First-principles data

compound; space group; method; hole effective mass at 3 degrees from the crystallographic a direction [m₀]; m_h* (∥ b) [m₀]; effective mass of holes at 3° to the ab-plane normal [m₀]
monoclinic C2H12Cl6N6Sn; C2/c, #15; r2SCAN+rVV10; 4.5; 9.3; 37